First-principles data

r²SCAN gives ScRhIrGa [F-43m] a plasma frequency of 2.80 eV, a rms Fermi velocity of 6.59 ×10⁵ m/s and a resistivity times mean free path of 44.0 ×10⁻¹⁶ Ω m².
r2SCAN+rVV10 gives Cs3Ge2Br9 [P3m1] a nearest neighbours (Ge–Br) of 2.49 Å and a nearest neighbours (Cs–Br) of 3.76 Å.
r²SCAN predicts that SrNiGe2 [Cmcm] has a plasma frequency of 4.49 eV, a rms Fermi velocity of 5.41 ×10⁵ m/s, a resistivity times mean free path of 14.0 ×10⁻¹⁶ Ω m², a lowest plasma frequency of 3.18 eV, a highest plasma frequency of 5.41 eV and a resistivity times mean free path along best axis of 9.82 ×10⁻¹⁶ Ω m².
r2SCAN+rVV10 gives Ag2TcI6 [R-3] a volume of 33.0 Å³ per atom.
r²SCAN gives Ca2Ag3AuAl4 [P-4m2, tetragonal] a reflectance (450 nm) of 64 %, a reflectance (550 nm) of 70 %, a reflectance (633 nm) of 70 % and a reflectance (650 nm) of 69 %.
r²SCAN predicts that BaB2TeO6 [R-3, rhombohedral] has a quadrupole coupling size (O) of 4.52 MHz and a highest NQR line (O) of 1.20 MHz.
r2SCAN+U predicts that BaCr10O15 [Cmce, orthorhombic] has a mean Bader charge (Ba) of 1.65 e, a mean Bader charge (Cr) of 1.77 e and a mean Bader charge (O) of -1.29 e.
r2SCAN+U+rVV10 predicts that Cs2RbTiCl6 [C2/m, monoclinic] has a quadrupole coupling size (Rb) of 1.61 MHz, a highest NQR line (Rb) of 0.826 MHz, a field gradient Vzz (Ti) of 8.71 ×10²¹ V/m², a field gradient's asymmetry (Ti) of 0.17, a quadrupole coupling size (Ti) of 52.0 MHz and a highest NQR line (Ti) of 11.1 MHz.
r2SCAN+rVV10 predicts that AgHg2GaTe4 [I-42m, tetragonal] has a mean Bader basin volume (Ag) of 25.6 Å³, a mean Bader basin volume (Hg) of 29.4 Å³, a mean Bader basin volume (Ga) of 18.4 Å³ and a mean Bader basin volume (Te) of 39.1 Å³.
r²SCAN predicts that Cu7Zn5 [Cm, monoclinic] has a mean Bader basin volume (Cu) of 12.2 Å³ and a mean Bader basin volume (Zn) of 12.4 Å³.
r²SCAN gives Hf3Sn [P63/mmc, hexagonal] a resistivity times mean free path along worst axis of 21.8 ×10⁻¹⁶ Ω m².
r²SCAN predicts that Mg2Zn5 [Ibam] has a plasma frequency of 6.54 eV, a rms Fermi velocity of 10.1 ×10⁵ m/s, a resistivity times mean free path of 12.2 ×10⁻¹⁶ Ω m², a lowest plasma frequency of 6.32 eV, a highest plasma frequency of 6.73 eV and a resistivity times mean free path along best axis of 11.6 ×10⁻¹⁶ Ω m².
r²SCAN gives CaCoBN [P4/nmm, tetragonal] a quadrupole coupling size (Co) of 36.1 MHz, a highest NQR line (Co) of 7.73 MHz, a field gradient Vzz (B) of -2.33 ×10²¹ V/m², a field gradient's asymmetry (B) of 0.00, a quadrupole coupling size (B) of 2.29 MHz and a highest NQR line (B) of 1.14 MHz.
r2SCAN shifted to the HSE06 gap + spin-orbit coupling gives Na4OsH6 [R-3c, rhombohedral] a refractive index at 589 nm (across c) of 1.94 and a refractive index at 589 nm (along c) of 1.96.
r2SCAN+rVV10 predicts that Sr4AsSe2I [P2/m, monoclinic] has a distance to the next valence band of 0.26 eV.
r2SCAN+U+rVV10 predicts that BaMnCl5 [Cc, monoclinic] has a nearest neighbours (Mn–Cl) of 2.27 Å and a nearest neighbours (Ba–Cl) of 3.16 Å.